Calculated properties

compound; case; method; remark; result
gaseous ReS; name: rhenium monosulfide; r²SCAN-D4//ωB97X-D3(BJ); a ground state's spin is unsure; quartet-state electronic energy with respect to the sextet state 0.53 eV
gaseous FeO2⁻; sextet, anion of: iron dioxide; B2GP-PLYP-D3(BJ)//ωB97X-D3(BJ); a ground state's spin is unsure; "quartet-state electronic energy with respect to the sextet state 0.47 eV; electronic energy of the doublet state relative to the sextet state 0.07 eV"
gaseous FeCl2(CO)⁺; sextet, cation of: carbonyldichloroiron; PBE0-D3(BJ)//ωB97X-D3(BJ); -; quartet-state electronic energy with respect to the sextet state 0.51 eV
gaseous OsI2⁺; sextet, cation of: osmium diiodide; PBE0-D3(BJ)//ωB97X-D3(BJ); -; quartet-state electronic energy with respect to the sextet state 0.27 eV
gaseous Mo(CO)(PF3)⁺; sextet, cation of: carbonyl(trifluorophosphine)molybdenum; PBE0-D3(BJ)//ωB97X-D3(BJ); a ground state's spin is unsure; quartet-state electronic energy with respect to the sextet state 0.06 eV
gaseous Mo(PMe3)2⁻; sextet, anion of: bis(trimethylphosphine)molybdenum; ωB97M-V//ωB97X-D3(BJ); "a ground state's spin is unsure; more diffuse functions might bind the anion more; the ion is at best metastable"; quartet-state electronic energy with respect to the sextet state 0.19 eV